PBE predicts that cubic PbSc3C (space group Pm-3m, #221) has a N(E) within ~0.2 eV of E_F of 0.526 states/eV per atom, an isotropic shear modulus μ (Hill approximation) of 76.41 GPa, a modulus of elasticity (Hill average) of 181.5 GPa, an elastic stiffness constant C11 of 209.1 GPa, an elastic stiffness constant C12 of 40.83 GPa and an elastic stiffness constant C44 of 71.66 GPa.